Task: estimate the DFT-r2SCAN result for ZnGa₂SiP₄ [I-42m, tetragonal].
Answer: mass density 3.78 g/cc, energy above the lowest-energy combination of other phases 1 meV/atom and cohesive energy Ec 3.63 eV/atom

Task: estimate the DFT-r2SCAN result for Pt₃ZnSi₅ [C2/c, monoclinic].
Answer: mass density 9.15 g/cc, energy above the lowest-energy combination of other phases -21 meV/atom, cohesive energy Ec 5.16 eV/atom and N(EF) 0.23 per eV per atom

Q: What does r2SCAN+rVV10 give for Cs₄Li₃AlAs₂Te₂ [Pccm, orthorhombic]?
A: The mass density is 4.34 g/cc, the energy above the lowest-energy combination of other phases is 17 meV/atom and the cohesive energy Ec is 2.92 eV/atom.

Measurements on BeO (P63mc) find a cohesive energy of 1183.1 kJ/mol, or 6.131 eV per atom (298 K, standard enthalpy of atomisation). Measurements on BeO (wurtzite, P63mc) find a density of 3.01 g/cm³ (X-ray density).
Q: What does DFT-r2SCAN give for BeO (beryllium monoxide) [Pm-3n, cubic]?
A: The mass density is 2.48 g/cc, the energy above the lowest-energy combination of other phases is 112 meV/atom and the cohesive energy Ec is 6.16 eV/atom.

Task: estimate the DFT-r2SCAN result for Lu2VN2S2 [I41/acd].
Answer: mass density 7.84 g/cc, energy above the lowest-energy combination of other phases 74 meV/atom, cohesive energy Ec 5.93 eV/atom and N(EF) 0.11 per eV per atom

Task: estimate the r2SCAN+rVV10 result for TaNi₂Te₃ [P2₁/m, monoclinic].
Answer: mass density 8.28 g/cc, energy above the lowest-energy combination of other phases 2 meV/atom, cohesive energy Ec 4.66 eV/atom and N(EF) 0.38 per eV per atom

Q: What does r2SCAN+rVV10 give for Ba₂SiAs₄ [I-42d, tetragonal]?
A: The mass density is 5.00 g/cc and the cohesive energy Ec is 3.99 eV/atom.

Task: estimate the revTPSS result for Ca₂IrPd₇Al₂ [Pmmm, orthorhombic].
Answer: mass density 9.43 g/cc and N(EF) 0.77 per eV per atom

Task: estimate the DFT-r2SCAN result for MgRh₂Ga [P6₃/mmc, hexagonal].
Answer: mass density 7.93 g/cc, energy above the lowest-energy combination of other phases 273 meV/atom, cohesive energy Ec 4.32 eV/atom and N(EF) 0.79 per eV per atom

Task: estimate the r2SCAN+rVV10 result for ReSb₅O₁₂(SO₄)₄ [P1, triclinic].
Answer: mass density 4.94 g/cc, energy above the lowest-energy combination of other phases 18 meV/atom and cohesive energy Ec 4.41 eV/atom

Q: What does DFT-r2SCAN give for HfAl4C4 [P63mc]?
A: The mass density is 5.28 g/cc and the cohesive energy Ec is 6.09 eV/atom.

Experimentally, Hg(NH2)Cl (Pmm2) has a density of 5.7 g/cm³ (powder, direct density measurement).
Q: What does vdW-DF3-opt2 give for Hg(NH₂)Cl (mercury amide chloride) [Pmma, orthorhombic]?
A: The mass density is 5.55 g/cc and the energy above the lowest-energy combination of other phases is 130 meV/atom.

Task: estimate the r2SCAN+rVV10 result for ordered MgTe₀.₂₅Se₀.₇₅ [P3m1, trigonal].
Answer: mass density 3.45 g/cc, energy above the lowest-energy combination of other phases 32 meV/atom and cohesive energy Ec 3.56 eV/atom

When Rh (Fm-3m) is measured, the density is 12.41 g/cm³ (wrought metal) and the cohesive energy is 133.1 kcal/mol (sublimation enthalpy at 298 K).
Q: What does DFT-r2SCAN give for Rh (elemental rhodium) [P-62m, hexagonal]?
A: The mass density is 12.17 g/cc, the energy above the lowest-energy combination of other phases is 76 meV/atom, the cohesive energy Ec is 5.36 eV/atom and the N(EF) is 1.26 per eV per atom.

Task: estimate the DFT-r2SCAN result for La₂LuZr₄S₁₀ [Cm, monoclinic].
Answer: mass density 5.18 g/cc, energy above the lowest-energy combination of other phases 30 meV/atom, cohesive energy Ec 5.90 eV/atom and N(EF) 0.31 per eV per atom

Task: estimate the DFT-r2SCAN result for MgTaN₂ [P6₃/mmc, hexagonal].
Answer: mass density 9.39 g/cc, energy above the lowest-energy combination of other phases 68 meV/atom, cohesive energy Ec 6.09 eV/atom and N(EF) 0.22 per eV per atom